Calculated properties

1. Hf₅Ru₄In [P4/mmm], (1 1 0)-oriented surface, 6.7 Å thick: PET-OMat-S (machine-learned potential) specific surface energy 1.8 J m-2
2. Hf2STe3 [P-3m1]: r²SCAN+D3(BJ) mean atomic volume 29 Å^3/atom
3. LiCaBi [Pnma], (1 0 0)-oriented surface, 15.4 Å thick: LDA calculated band gap 0.4 eV
4. ScAs3S6 [P21/m], P substituting for S (site 2 of 6), 1 in 24: r²SCAN+D3(BJ)-ATM total spin moment m_s of the cell 1 Bohr magnetons, largest local spin magnetic moment μ_spin 0.398 Bohr magnetons
5. MgCdZn₂O₄ [I-4], As_O, site fraction 1/16: r²SCAN unit cell dimension a 4.742 Å, c lattice constant 9.486 Å, average bond length at the dopant site (4 nearest neighbors) 2.405 Å, ΔV_atom/V_atom 4.228 %
6. Sn₂TiO₄ [P4₂/mbc], Si_Sn, site fraction 1/8: PBEsol c lattice constant 5.894 Å, average bond length at the dopant site (3 nearest neighbors) 1.757 Å, ΔV_atom/V_atom -3.061 %
7. Sc₂S₃ [Fddd], Pt_Sc (site 1 of 2), site fraction 1/16: SevenNet-l3i5 (machine-learned potential) ΔE_sub 4.7 eV
8. MgIn2As2 [P63/mmc], (0001) surface, 8.6 Å film: HSE06 (remark: doubtful: it includes the strain energy of another functional's geometry) specific surface energy 0.9 J m-2
9. Yb₃Si₅ [P31m], Zn_Si (3-fold site), site fraction 1/15: PET-OMat-S (machine-learned potential) ΔE_sub 0.1 eV
10. PbSn2Te3 [Immm], neutral Te vacancy (site 1 of 2), 30-atom cell: r²SCAN calculated E_LUMO − E_HOMO 0.000 eV
11. BaSbAs [P2₁/m], (0 1 0)-oriented surface, 4.3 Å thick: r²SCAN+SOC (remark: doubtful: it includes the strain energy of another functional's geometry) specific surface energy 0.5 J m-2
12. Y₃Cu₄Si₂ [C2/m], (1 1 0)-oriented surface, 7.6 Å thick: LDA density of states within about 0.2 eV of the Fermi energy 0.626 states/eV per atom